{"formula": "Sc2GeHfO7", "sg": "Cm", "case": "+2% biaxial strain in the (001) plane", "xc": "revTPSS", "energy difference ΔE with respect to the unstrained lattice [meV per atom]": 6.128, "average in-plane stress (σ_xx + σ_yy)/2 (tensile > 0) [GPa]": 3.887}
{"formula": "hexagonal W4MoN5 (tungsten molybdenum nitride)", "sg": "P-6m2", "case": "(0001) in-plane biaxial strain of +1.6%", "xc": "PET-MAD-S 1.6 (machine-learned potential)", "energy difference ΔE with respect to the unstrained lattice [meV per atom]": 7.992, "average in-plane stress (σ_xx + σ_yy)/2 (tensile > 0) [GPa]": 7.648}
{"formula": "monoclinic GeSi2N4", "sg": "Pm", "case": "(001) in-plane biaxial strain of +1%", "xc": "PET-OMat-S (machine-learned potential)", "energy difference ΔE with respect to the unstrained lattice [meV per atom]": 2.861, "average in-plane stress (σ_xx + σ_yy)/2 (tensile > 0) [GPa]": 3.989}
{"formula": "chalcopyrite copper indium telluride", "case": "ε_biax = +2.25% in the (110) plane, all other strains zero", "xc": "PBE", "energy difference ΔE with respect to the unstrained lattice [meV per atom]": 9.069, "average in-plane stress (σ_xx + σ_yy)/2 (tensile > 0) [GPa]": 2.028}
{"formula": "monoclinic TaNbSe5 (tantalum niobium selenide)", "sg": "Cm", "case": "+1.5% [001] uniaxial strain", "xc": "MACE-MPA-0 (machine-learned potential)", "energy difference ΔE with respect to the unstrained lattice [meV per atom]": 0.299, "uniaxial stress (tension positive) [GPa]": 0.190}
{"formula": "cubic intermetallic SrIr2", "sg": "Fd-3m", "case": "ε_biax = +2% in the (001) plane, all other strains zero", "xc": "MACE-MPA-0 (machine-learned potential)", "energy difference ΔE with respect to the unstrained lattice [meV per atom]": 15.36, "average in-plane stress (σ_xx + σ_yy)/2 (tensile > 0) [GPa]": 6.015}
{"formula": "In6AlP7", "sg": "I-4m2", "case": "+1.5% biaxial strain in the (001) plane", "xc": "MACE-MPA-0 (machine-learned potential)", "energy difference ΔE with respect to the unstrained lattice [meV per atom]": 2.881, "average in-plane stress (σ_xx + σ_yy)/2 (tensile > 0) [GPa]": 1.192}
{"formula": "tetragonal Co6ZnGeC2", "sg": "P4/mmm", "case": "(001) in-plane biaxial strain of +1.6%", "xc": "PET-OMAD-S (machine-learned potential)", "energy difference ΔE with respect to the unstrained lattice [meV per atom]": 7.352, "average in-plane stress (σ_xx + σ_yy)/2 (tensile > 0) [GPa]": 7.158}
{"formula": "Ca2MgPbGe2", "sg": "P-4m2", "case": "-1.2% biaxial strain in the (110) plane", "xc": "PBE", "energy difference ΔE with respect to the unstrained lattice [meV per atom]": 2.137, "average in-plane stress (σ_xx + σ_yy)/2 (tensile > 0) [GPa]": -0.996}
{"formula": "La3YO6", "sg": "Pm", "case": "-1.5% biaxial strain in the (001) plane", "xc": "PBEsol", "energy difference ΔE with respect to the unstrained lattice [meV per atom]": 2.753, "average in-plane stress (σ_xx + σ_yy)/2 (tensile > 0) [GPa]": -1.837}
{"formula": "cubic iron monoaluminide (FeAl)", "sg": "Pm-3m", "case": "(110) in-plane biaxial strain of +1%", "xc": "MACE-MPA-0 (machine-learned potential)", "energy difference ΔE with respect to the unstrained lattice [meV per atom]": 2.254, "average in-plane stress (σ_xx + σ_yy)/2 (tensile > 0) [GPa]": 2.980}
{"formula": "In2PSb", "sg": "P3m1", "case": "+1.5% uniaxial strain along [0001], other dimensions held", "xc": "SevenNet-l3i5 (machine-learned potential)", "energy difference ΔE with respect to the unstrained lattice [meV per atom]": 1.798, "uniaxial stress (tension positive) [GPa]": 1.204}